crystal & space group & case & theory & remark & mean electron effective mass [m_e] \\
\hline
RhTeBr & P3m1 & - & r2SCAN+rVV10 & - & 0.87 \\
CsNaPdSi2 & P-6m2 & - & HSE12 & - & 0.36 \\
CsRbMgFeH6 & P3m1 & - & HSE06 hybrid DFT & doubtful & 0.51 \\
Ge7S6Se & R-3 & - & mBEEF & doubtful & 0.18 \\
K2BaTa2O7 & I4/mmm & - & r2SCAN meta-GGA & - & 0.46 \\
LaYSn2Sb2O12 & P31m & +0.75% biaxial strain in the (0001) plane & DFT (PBEsol) & - & 0.49 \\
CoInAlSe4 & I-4 & - & DFT (PBEsol) & - & 0.97 \\
SrBi2TiO6 & R3 & at 12 GPa & TPSS & doubtful & 0.85 \\